Calculated properties

1. monoclinic BiGaSe2Te [No. 8]: rev-vdW-DF2 theoretical density 6.218 g cm⁻³, ⟨dNN⟩ 2.580 angstrom, lattice parameter a 21.60 angstrom, unit cell dimension b 4.152 angstrom, lattice parameter c 6.729 angstrom, cell angle beta (conventional cell) 92.91 degrees